First-principles data

H loss from adsorbed N2H4 to give NH2NH* and H* on Mo(110) after preadsorption of 1.7 C5H5 per nm², lateral cell area: 1.75 nm² | RPBE//rev-vdW-DF2 (remark: the clean surface's cell may differ in width) | ΔE_TS relative to the clean surface (gas-phase reference for both): 0.30 eV
reaction Ir(EtCp)(cod)* → Ir(cyclo[C(CHCH3)CHCHCHCH])(cod)* + H* on Ir(111) precovered with 1.2 (EtCp) per nm², 1.61 nm² cell, cod: 1,5-cyclooctadiene | rev-vdW-DF2 (remark: this method missed its lab check on clean surfaces' barriers; the barrier may be too high, as the path starts above the reactants' lowest state; it binds differently on the clean surface) | ΔE_TS relative to the clean surface (gas-phase reference for both): 0.40 eV
reaction Cu(acac)2* → Cu(acac)* + acac* on Al-terminated θ-CuAl2(001) precovered with 15.9 Al per nm², 1.83 nm² cell, acac: acetylacetonate | RPBE//rev-vdW-DF2 (remark: the saddle is mainly another motion than the bond's breaking; the clean surface's value is doubtful) | ΔE_TS relative to the clean surface (gas-phase reference for both): -0.61 eV
reaction Ru(C2H5)Cp(CO)2* + O* → Ru(C2H4)Cp(CO)2* + OH* on Ru(0001) precovered with 7.5 O per nm², lateral cell area: 1.59 nm² | optB88-vdW//rev-vdW-DF2 (remark: the same calculation in rev-vdW-DF2 missed its lab check on clean surfaces' barriers; the clean surface's cell may differ in width) | ΔE_TS relative to the clean surface (gas-phase reference for both): 1.57 eV
dissociation of adsorbed Al(C2H5)3 into adsorbed Al(C2H5)2 and C2H5 on Al-terminated RuAl(100) with 15.8 preadsorbed O atoms per nm², lateral cell area: 1.07 nm² | r2SCAN+rVV10//rev-vdW-DF2 (remark: the same calculation in rev-vdW-DF2 missed its lab check on clean surfaces' barriers; the surface itself rearranges; may include a further rebuilding of the surface; it binds differently on the clean surface) | ΔE_TS relative to the clean surface (gas-phase reference for both): -1.18 eV
dissociation of adsorbed AlH(CH3)2 into adsorbed Al(CH3)2 and H on Al/Sc-terminated Al3Sc(111) with 16.4 preadsorbed Al atoms per nm², lateral cell area: 1.16 nm² | rev-vdW-DF2 (remark: this method missed its lab check on clean surfaces' barriers; the barrier may be too high, as the path starts above the reactants' lowest state; counts from the reactant's rearranged layer; the clean surface was searched harder than the layer) | ΔE_TS relative to the clean surface (gas-phase reference for both): 0.54 eV
SiH* → H* + Si* on SiCl-precovered Rh(111) (7.0 SiCl/nm²), lateral cell area: 1.01 nm² | r2SCAN+rVV10//rev-vdW-DF2 (remark: the same calculation in rev-vdW-DF2 missed its lab check on clean surfaces' barriers; the barrier may be too high, as the path starts above the reactants' lowest state; the layer rearranges into a higher form than its reference, and a lower one may exist; the slab's lower magnetic state isn't used; the clean surface's value is doubtful) | ΔE_TS relative to the clean surface (gas-phase reference for both): 0.39 eV
the reaction Co(iPr-amd)2* → Co(CH3CH(CH3)NC(CH2)NCH(CH3)CH3)(iPr-amd)* + H* on Si-terminated CoSi2(111) precovered with 5.4 Cl per nm², 1.49 nm² cell, iPr-amd: N,N'-diisopropylacetamidinate | r2SCAN+rVV10//rev-vdW-DF2 (remark: the same calculation in rev-vdW-DF2 missed its lab check on clean surfaces' barriers; the clean surface was searched harder than the layer; may be bound too weakly, as this method favours another spin; it binds differently on the clean surface) | ΔE_TS relative to the clean surface (gas-phase reference for both): 1.77 eV
NH2(a) → NH(a) + H(a) on Si-terminated t-MoSi2(112) predosed to a coverage of 9.7 N atoms/nm², lateral cell area: 1.24 nm² | RPBE//rev-vdW-DF2 (remark: the layer has a lower arrangement that the search missed; the barrier may be too high, as the path starts above the reactants' lowest state; the surface itself rearranges; may include a further rebuilding of the surface; the barrier may be too low, as DFT didn't follow the whole path) | ΔE_TS relative to the clean surface (gas-phase reference for both): 0.10 eV
the reaction SiH3N(CH3)2* → SiH2N(CH3)2* + H* on Ni/Si-terminated NiSi(111) precovered with 1.7 CH2CHCH2 per nm², 1.16 nm² cell | r2SCAN+rVV10//rev-vdW-DF2 (remark: the same calculation in rev-vdW-DF2 missed its lab check on clean surfaces' barriers; it binds differently on the clean surface; the clean surface's value is doubtful) | ΔE_TS relative to the clean surface (gas-phase reference for both): 0.32 eV
reaction Ti(N(CH3)2)4* → Ti(N(CH3)2)3* + N(CH3)2* on Si-terminated C54-TiSi2(111) precovered with 8.8 Cl per nm², lateral cell area: 1.82 nm² | RPBE//rev-vdW-DF2 (remark: the surface itself rearranges; the layer rearranges into a higher form than its reference, and a lower one may exist; may include a further rebuilding of the surface; the clean surface was searched harder than the layer; only an estimate, as no saddle converged; it binds differently on the clean surface) | ΔE_TS relative to the clean surface (gas-phase reference for both): 1.83 eV
reaction AlH3(N(CH3)3)* → AlH3* + N(CH3)3* on Al/Ni-terminated NiAl(110) precovered with 12.8 Al per nm², lateral cell area: 0.94 nm² | r2SCAN+rVV10//rev-vdW-DF2 (remark: the same calculation in rev-vdW-DF2 missed its lab check on clean surfaces' barriers; only an estimate, as no saddle converged; the clean surface's value is doubtful) | ΔE_TS relative to the clean surface (gas-phase reference for both): 1.01 eV